First-principles data

compound, symmetry, case, method, quantum efficiency η at λ = 470 nm [%], saturation current density J_sat [A/cm²]
MgSnAsP, I212121, "wavelength: 470, thickness: 500, diameter: 20, bias: 1.2, gap: HSE06, bands: semilocal", "a photodiode's simulation (drift-diffusion, with HSE06's gap and AMSET on r2SCAN's bands)", 100, 8867.1